Simulation summary

1. Se1 Sn3 Te2 (space group P3̄m1, trigonal), neutral native Te interstitial (Teᵢ), relative to the pure elements, supercell of 24 atoms: PBE (remark: doubtful: it includes the strain energy of another functional's geometry) E_f 3.8 eV